According to r2SCAN + T-matrix and Boltzmann transport, a C substitutional on B in zinc-blende BP (charge +1, no free-carrier scattering) (remark: this method missed its lab check on dopants that give free carriers) has a defect concentration for a 10% reduction in lattice thermal conductivity at 300 K of 2.1e+20 cm^-3.